alpha-thorium disilicide, La substituting for Th, 10% La by r2SCAN meta-GGA → unit-cell edge length a 4.136 Å, c-axis lattice parameter 14.48 Å, ⟨dNN⟩ (dopant site, 12-fold coordination) 3.188 Å, change in average atomic volume 0.556 %